{"formula": "bare TiN(100)", "case": "MoCl5 adsorbed on a full inhibitor layer of trichloro(propyl)silane (bound by Si(nPr)Cl3 → SiC3H7Cl2* + Cl*; 1.7 per nm²), 1.78 nm² cell", "xc": "transition-state theory on r2SCAN+rVV10", "remark": "not checked against measurements; with estimated vibrations", "log10(ν_des / s⁻¹) for desorption of the intact molecule at 400 °C": 19.3}
{"formula": "Ga substituting for one Ti atom at a depth of 4.2 Å in Al-terminated γ-TiAl(110)", "case": "indexed on the four-atom unit cell", "xc": "RPBE on rescaled rev-vdW-DF2 geometries", "remark": "the same calculation in rev-vdW-DF2 missed its lab check on pure metals", "substitution energy of Ga for Ti (Ga referenced to gas-phase GaH3 minus 3/2 H2, Ti to solid Ti) [eV]": -1.09}
{"formula": "InGaZnO4 in the amorphous phase", "case": "O atom (bonded to 2 In and 2 Zn; 3.81 Å from the defect) at interstitial H (charge +1; as a hydroxyl; nearest metals Zn at 2.2 Å, In at 2.5 Å, In at 2.6 Å, Ga at 2.6 Å and In at 2.7 Å)", "xc": "r2SCAN", "remark": "not checked against measurements; a learned potential made the glass; without the cell's charged background, about 0.2 eV higher per unit of positive charge; with the core hole its sign may differ", "initial-state O 1s core-level binding energy shift relative to the O average in the defect-free film [eV]": -0.24, "O 1s binding energy shift in the initial-state approximation, relative to the same atom without the defect [eV]": 0.14}
{"formula": "Mo(N(CH3)2)2 adsorbed on Mo/N-terminated β-Mo2N(001)", "xc": "rev-vdW-DF2", "remark": "this method missed its lab check", "formation energy ΔEf with respect to solid molybdenum and gaseous CH4, NH3 and H2 [eV]": 2.16}
{"formula": "gaseous ZnH(OH)", "case": "name: hydrido(hydroxo)zinc", "xc": "ωB97M-V//ωB97X-D3(BJ)", "remark": "the ion is at best metastable", "Zn(4s) character of the attached electron's orbital at the anion's equilibrium geometry [%]": 34, "H(1s) character of the attached electron's orbital at the anion's equilibrium geometry [%]": 16, "O(2p) character of the attached electron's orbital at the anion's equilibrium geometry [%]": 6, "contribution from outside the free atoms' occupied shells to the extra electron's orbital in the optimised anion [%]": 42, "r.m.s. radius of the attached electron's orbital in the geometry-optimised anion [angstrom]": 2.5}
{"formula": "one Cl atom replacing one O atom in amorphous In-Zn oxide (In:Zn atomic ratio 1:1)", "case": "fourfold oxygen site, In–O bonds of 2.08, 2.09, 2.26 and 2.33 Å before substitution, εF at the CBM, ½Cl2 and ½O2 as references", "xc": "HSE06", "remark": "a learned potential made the glass; not checked against measurements; one site in one model; includes a lasting rearrangement of the glass", "defect formation energy, q = +1 [eV]": 1.50}
{"formula": "LaRh3Si2", "sg": "P6/mmm", "xc": "LAK", "remark": "not checked against measurements; the lattice has imaginary phonons at 295 K in one or more functionals", "ρ₀λ product along a (constant mean free path approximation) [×10⁻¹⁶ Ω m²]": 41.8, "ρ₀λ product along c (constant mean free path approximation) [×10⁻¹⁶ Ω m²]": 8.47, "(ρ₀λ)_avg, average over transport directions, constant mean free path [×10⁻¹⁶ Ω m²]": 18.1}
{"formula": "gas-phase reaction Al(N(CH3)2)2Cp → Al(N(CH3)2)(CH3N)Cp + CH3", "xc": "a collision-limit estimate on ωB97M-V//PBE0-D3(BJ) with Lindemann falloff", "remark": "not checked against measurements", "log10 of the upper limit to the rate constant in s⁻¹ at 300 °C in 100 Pa of N2": -12.0}